Simulation summary

| Formula | Symmetry | Theory | Remark | Hole effective mass (harmonic mean over directions) [m0] |
|---|---|---|---|---|
| Li2TiTeO6 | Fm-3m | DFT (PBEsol) | doubtful | 1.361 |